BiIn3Se6(0 1 0) surface in P21/m, 6.2 Å thick film
functional: HSE06
CBM depth below vacuum: 4.50 eV